Within rev-vdW-DF2, NbWMoSe<sub>6</sub> in Cm is found to have a calculated band gap of 0.00 eV.
A (11-20)-oriented film of Ni<sub>2</sub>AgIn<sub>2</sub> (thickness: approx. 9 Å) was studied in BEEF-vdW, where its density of states within about 0.2 eV of the Fermi level equals 0.621 states/eV per atom.
Within r2SCAN meta-GGA, a (001)-oriented surface of ZrNiSi<sub>2</sub> in Cmcm (13.4 Å slab) is found to have a mean distance to the nearest neighbour of 2.373 Å, a distance between the film's outermost nuclei of 11.80 Å and a shortest distance between two atoms of 2.166 Å.
Within PET-MAD-S 1.6 (machine-learned potential), SrGe2I5Br in Cm (remark: doubtful: it includes the strain energy of another functional's geometry) is found to have an energy of mixing from SrGe2Br6 and SrGe2I6 in the C2/m structure of 14.80 meV/atom.
Within DFT-LDA, RbSc<sub>5</sub>Te<sub>7</sub>Se in Cm (remark: doubtful: it includes the strain energy of another functional's geometry) is found to have a formation energy of -1.35 eV/atom.
A (100)-oriented surface of LaCu<sub>2</sub>P<sub>2</sub> in P4/nmm (4.2 Å slab) was studied in HSE06 hybrid DFT (remark: doubtful: it includes the strain energy of another functional's geometry), where its surface energy equals 0.87 J/m2.
Ag substituting for Mg (next to 9 In and 3 Mg) in Mg4In3 in P63/m (1 in 16) was studied in r2SCAN meta-GGA, where its lattice constant a equals 8.308 Å, its lattice constant c equals 5.326 Å, its mean distance from the doped site to its 12 nearest neighbours equals 3.166 Å and its change in volume per atom equals -1.024 %.
A (010)-oriented surface of Sc<sub>5</sub>Bi in Cmmm (7.0 Å slab) was studied in WC, where its work function equals 2.79 eV.